Calculated properties

At the r²SCAN level, La3Ru [Pnma] shows an energy of formation of -0.2 eV per atom.
At the PBEsol level, CaRu3B2 [P6/mmm] shows an energy of formation of -0.3 eV per atom.
According to r2SCAN+rVV10, AgScSe2 [R-3m] has an energy of formation of -1.2 eV per atom.
According to r2SCAN+rVV10, BaAsSe3 [P21/c] has an energy of formation of -1.1 eV per atom.
At the r²SCAN level, Th2Pb2C [P-3m1] shows an energy of formation of -0.3 eV per atom.
According to r2SCAN+rVV10, inverse spinel Mg2SnO4 [Imma] has an energy of formation of -2.6 eV per atom.
According to r²SCAN, Cu2ZnO2 [I4/mmm] has an energy of formation of -0.8 eV per atom.
According to r2SCAN+rVV10, B2 VMn has an energy of formation of -0.2 eV per atom.